Simulation summary

At the r2SCAN+rVV10 level, the etch step *Hf + *OH + HCl(g) + H2O(g) → *Hf-Cl + H2O(g) + H2O(g) (HCl turning OH into H2O, with H2O as the proton's relay) on monoclinic HfO2(-111), hydroxylated (2.3 nm⁻² terminal OH, 2.3 nm⁻² bridging OH, 2.3 nm⁻² H2O) (A = 1.31 nm² per surface cell) shows a new hafnium–chlorine bond length in the product of 2.58 angstrom.